Computed values

| compound | symmetry | method | electronic contribution to the dielectric constant from r2SCAN | experiment |
|---|---|---|---|---|
| tetragonal BiOBr | - | r2SCAN | 6.04 | - |
| Cs$_{2}$HfBrCl$_{5}$ | Cm | r2SCAN | 2.90 | - |
| Ba$_{3}$SiO | R$\bar{3}$c | r2SCAN | 15.30 | - |
| ZnICl | Pna21 | r2SCAN | 3.30 | - |
| cubic SrCl$_{2}$ | - | r2SCAN | 2.79 | electronic permittivity = 2.72 (fluorite, low temperature) |
| Tl4Sn2SiO3(PO4)2 | P21 | r2SCAN | 4.00 | - |
| AcBO$_{3}$ | P2$_{1}$/m | r2SCAN | 3.25 | - |
| Sr$_{2}$BiTaO$_{6}$ | P2$_{1}$ | r2SCAN | 4.39 | - |